formula, space group, theory, remark, energy of formation [eV/atom]
CsRb2AuF4, Imm2, SG4, doubtful: it includes the strain energy of another functional's geometry, -1.95
TiSn2O4, P42/mbc, PBEsol, -, -2.10
In3P2As, Imm2, HSE06, doubtful: it includes the strain energy of another functional's geometry, -0.34
ordered Al0.75Ga0.25Te, Pm-3m, PET-MAD-S 1.6 (machine-learned potential), -, -0.29
TiNbCN, P4mm, PBEsol, -, -1.19
NbAu3Se3Te, R3m, MS1, -, -0.37
Sn2AgMg, P4/mmm, LDA, doubtful: it includes the strain energy of another functional's geometry, -0.05
Cs2RuClBr5, I4mm, PET-OMat-S (machine-learned potential), -, -1.21
Al6Hf2Y, P6/mmm, r2SCAN+SOC, -, -0.42
ordered Hf0.2Zr0.8, I4/m, rev-vdW-DF2, doubtful: it includes the strain energy of another functional's geometry, 0.03
Ti3CO8, P1, MS-PBEl, doubtful: it includes the strain energy of another functional's geometry, -2.41
Sn2Ca3SrO8, Pm, MS0, -, -2.64
AuAgRb2Te2, P-6m2, N12, -, -0.57
Cu2IrGa, P4/mmm, optB88-vdW, doubtful: it includes the strain energy of another functional's geometry, -0.14
NiRh2Mg3, Cmmm, r2SCAN+rVV10, -, -0.34
MgSr7Si4, P-43m, r2SCAN, -, -0.38